Formula; System; Theory; Remark; Result
initially bare Cu(111), after adsorbing 9.1 F per nm²; reaction HF(g) → F(surface) + 1/2 H2(g), 0.66 nm² cell; rev-vdW-DF2//r²SCAN+rVV10; r2SCAN+rVV10 missed its lab check; integral reaction energy at this coverage, averaged from zero coverage -0.01 eV
F-covered NiAl(110) at a coverage of 1.1 F atoms/nm², starting from the clean surface; reaction HF(g) → F(surface) + 1/2 H2(g), A = 0.92 nm² per surface cell; rev-vdW-DF2//r²SCAN+rVV10; r2SCAN+rVV10 missed its lab check; integral reaction energy at this coverage, averaged from zero coverage -0.97 eV
initially bare amorphous HfO2, after adsorbing 5.0 HBr per nm²; reaction HBr(g) → HBr(surface, split or whole), 1.20 nm² cell; rev-vdW-DF2//r²SCAN+rVV10; "not checked against measurements; a rebuilt layer, which a real surface needn't reach; one patch of a glass that a learned potential made"; "integral reaction energy at this coverage, averaged from zero coverage -1.41 eV; mean ΔE_rxn from 2.5 nm⁻² up to this coverage -0.96 eV"
wurtzite ZnO(10-10) slab with 11.9 hydrogen atoms adsorbed per square nanometer of its initially bare face; reaction H(g) → H(surface), A = 1.34 nm² per surface cell; RPBE//r²SCAN+rVV10; not checked against measurements; integral reaction energy at this coverage, averaged from zero coverage -2.46 eV
Al(100) slab, initially bare, with Cl surface coverage of 3.1 atoms per square nanometre; reaction HCl(g) → Cl(surface) + 1/2 H2(g), A = 1.27 nm² per surface cell; rev-vdW-DF2//r²SCAN+rVV10; "r2SCAN+rVV10 missed its lab check; a rebuilt layer, which a real surface needn't reach"; integral reaction energy at this coverage, averaged from zero coverage -1.35 eV
Ru(0001) slab, initially bare, with S surface coverage of 4.0 atoms per square nanometre; reaction H2S(g) → S(surface) + H2(g), A = 0.76 nm² per surface cell; rev-vdW-DF2//r²SCAN+rVV10; r2SCAN+rVV10 missed its lab check; integral reaction energy at this coverage, averaged from zero coverage -2.69 eV
initially bare GaAs(110), after adsorbing 17.7 Cl per nm²; reaction HCl(g) → Cl(surface) + 1/2 H2(g), 1.35 nm² cell; HSE06//r²SCAN+rVV10; "r2SCAN+rVV10 missed its lab check on metals; a rebuilt layer, which a real surface needn't reach"; integral reaction energy at this coverage, averaged from zero coverage -0.29 eV
Br-covered TiN(100) at a coverage of 5.6 Br atoms/nm², starting from the clean surface; reaction Br(g) → Br(surface), A = 0.71 nm² per surface cell; r²SCAN+rVV10; not checked against measurements; integral reaction energy at this coverage, averaged from zero coverage -3.45 eV